Simulation summary

## W(110) (clean) vs. a-SiO2 (4.1 OH nm⁻²), initial uptake of HfCl4 after the inhibitor C6H6 (100 Pa; a full layer wherever it stays), precursor supplied at 10 Pa
transition-state theory on optB88-vdW//r²SCAN+rVV10 (no better than guessing on published processes) results
remark: r2SCAN+rVV10 missed its lab check on sticking probabilities; first steps on ideal surfaces, not a film's selectivity; one patch of a glass that a learned potential made; the limits are for a further step that takes 1 s or no time; the slab has a lower form; this approach missed its lab check on selectivity; uptake on W(110) is rough
lower limit of log_10[R_uptake(W(110))/R_uptake(SiO2)] at 150 °C: -13.7
lower limit of log_10[R_uptake(W(110))/R_uptake(SiO2)] at 250 °C: -14.5
lower limit of log_10[R_uptake(W(110))/R_uptake(SiO2)] at 350 °C: -14.9
log10(uptake rate on W(110) / uptake rate on SiO2) at 150 °C, upper limit: -1.4
log10(uptake rate on W(110) / uptake rate on SiO2) at 250 °C, upper limit: -2.1
log10(uptake rate on W(110) / uptake rate on SiO2) at 350 °C, upper limit: -2.4